Simulation summary

* Sn2GeSi5 (Cmm2), neutral Ge vacancy, 32-atom cell, from the pure elements: r2SCAN E_f 2.42 eV
* Zn₂Cd₃BeTe₆ (P1), neutral cadmium-on-tellurium antisite (Cd_Te) (site 4 of 6), supercell size: 24 atoms, reference: pure elements: r2SCAN (remark: doubtful: it includes the strain energy of another functional's geometry) E_f 3.27 eV
* In₆NAs₅ (P3m1), neutral arsenic-on-indium antisite (As_In) (site 6 of 6), supercell size: 36 atoms, reference: pure elements: SOGGA E_f 1.34 eV
* Ga₂PtRh₃ (P2/m), neutral rhodium monovacancy (V_Rh) (12-fold site), supercell size: 24 atoms, reference: pure elements: PET-OMat-S (machine-learned potential) E_f 1.05 eV
* Sn₃GaIn₁₂ (P4/mmm), neutral tin monovacancy (V_Sn) (site 2 of 2), supercell size: 32 atoms, reference: pure elements: PBEsol E_f 0.38 eV
* NiPtRhW (I4̄m2), neutral nickel-on-tungsten antisite (Ni_W), supercell size: 32 atoms, reference: pure elements: MS-B86bl (remark: doubtful: it includes the strain energy of another functional's geometry) E_f 1.03 eV
* Ga₃Ni₂Ca₃ (P1̄), neutral gallium-on-nickel antisite (Ga_Ni), supercell size: 32 atoms, reference: pure elements: r2SCAN E_f 0.05 eV
* Ca5Se4Te (I4/m), neutral Se interstitial, 30-atom cell, from the pure elements: PET-OMat-S (machine-learned potential) E_f 1.57 eV
* Zn₄HgMgS₆ (P3m1), neutral magnesium-on-zinc antisite (Mg_Zn) (site 4 of 4), supercell size: 36 atoms, reference: pure elements: MACE-MPA-0 (machine-learned potential) E_f -1.22 eV
* KLaIn2Cl6 (R3), neutral H interstitial, 30-atom cell, from the pure elements: PBEsol E_f 1.46 eV
* Nb₅TaP₆ (C2), neutral phosphorus monovacancy (V_P) (site 2 of 4), supercell size: 36 atoms, reference: pure elements: PBEsol (remark: doubtful) E_f 4.36 eV
* Rh₅Ti₂Si (Pbam), neutral silicon-on-rhodium antisite (Si_Rh) (next to 6 Rh, 2 Si and 4 Ti), supercell size: 32 atoms, reference: pure elements: SCAN (remark: doubtful: it includes the strain energy of another functional's geometry) E_f 1.00 eV
* PtCuCaGe₂ (I4̄m2), neutral calcium monovacancy (V_Ca), supercell size: 25 atoms, reference: pure elements: r2SCAN E_f 3.50 eV
* Nb₂TaC₃ (C2/m), neutral niobium monovacancy (V_Nb) (site 3 of 3), supercell size: 36 atoms, reference: pure elements: MS1 (remark: doubtful: it includes the strain energy of another functional's geometry) E_f 4.09 eV
* Zn₄TiZr (F4̄3m), neutral zirconium monovacancy (V_Zr), supercell size: 24 atoms, reference: pure elements: r2SCAN+D3(BJ) E_f 3.17 eV
* SnCaSr₂Te₄ (P2/m), neutral calcium monovacancy (V_Ca), supercell size: 32 atoms, reference: pure elements: LDA (remark: doubtful: it includes the strain energy of another functional's geometry) E_f 5.56 eV
* NbZr₄CN₄ (R3̄m), neutral interstitial boron atom (Bᵢ), supercell size: 30 atoms, reference: pure elements: MACE-MPA-0 (machine-learned potential) E_f 3.44 eV
* In3Ga2Al2Sb7 (Cm), neutral Sb vacancy (site 5 of 7), 42-atom cell, from the pure elements: PBEsol+D3 (remark: doubtful: it includes the strain energy of another functional's geometry) E_f 2.24 eV
* SnCuBa (P6̄m2), neutral barium monovacancy (V_Ba), supercell size: 24 atoms, reference: pure elements: r2SCAN+SOC (remark: doubtful: it includes the strain energy of another functional's geometry) E_f 3.66 eV
* Ga4AlAs2Sb3 (Cm), neutral Sb vacancy (next to 4 Ga), 30-atom cell, from the pure elements: r2SCAN+D3(BJ) (remark: doubtful: it includes the strain energy of another functional's geometry) E_f 3.44 eV
* Bi₂AgO₃F (P2₁/m), neutral bismuth monovacancy (V_Bi) (next to 5 O), supercell size: 28 atoms, reference: pure elements: WC (remark: doubtful: it includes the strain energy of another functional's geometry) E_f 6.22 eV
* Si11C (Pmm2), neutral Si interstitial, 48-atom cell, Si-rich: HSE06 (remark: doubtful: it includes the strain energy of another functional's geometry) E_f 1.31 eV
* Pt₇ScCa₂P₃ (I4̄m2), neutral phosphorus monovacancy (V_P) (4-fold site), supercell size: 26 atoms, reference: pure elements: r2SCAN+SOC (remark: doubtful: it includes the strain energy of another functional's geometry) E_f 3.52 eV
* ZrHf₂ScN₄ (P2/m), neutral nitrogen monovacancy (V_N) (next to 3 Hf, 1 Sc and 2 Zr), supercell size: 32 atoms, reference: pure elements: HSE06 (remark: doubtful: it includes the strain energy of another functional's geometry) E_f 3.50 eV
* In4Al3P3As4 (P1), neutral As-on-In antisite (site 2 of 4), 42-atom cell, from the pure elements: LDA (remark: doubtful: it includes the strain energy of another functional's geometry) E_f 1.56 eV
* TaRuGe (P-6m2), neutral Ta vacancy, 36-atom cell, from the pure elements: r2SCAN E_f 2.93 eV
* BiPt₂Y₂ (P4/mbm), neutral yttrium monovacancy (V_Y), supercell size: 30 atoms, reference: pure elements: PET-OMAD-S (machine-learned potential) E_f 4.09 eV
* Al₂Ga₅As₇ (I4̄m2), neutral arsenic monovacancy (V_As) (site 1 of 4), supercell size: 28 atoms, reference: pure elements: r2SCAN (remark: doubtful: it includes the strain energy of another functional's geometry) E_f 3.32 eV
* Ti₃GeN₂ (P6₃/mmc), neutral germanium monovacancy (V_Ge), supercell size: 48 atoms, reference: pure elements: PET-OMAD-S (machine-learned potential) E_f 2.13 eV
* Al₃Ga₅AsSb₇ (Pmm2), neutral gallium monovacancy (V_Ga) (site 2 of 3), supercell size: 32 atoms, reference: pure elements: r2SCAN (remark: doubtful) E_f 2.30 eV
* CuIrLa (C2/m), neutral interstitial hydrogen atom (Hᵢ), supercell size: 36 atoms, reference: pure elements: r2SCAN E_f 0.12 eV
* Zr2FeSi2 (C2/m), neutral Fe-on-Si antisite (9-fold site), 30-atom cell, from the pure elements: r2SCAN E_f 2.34 eV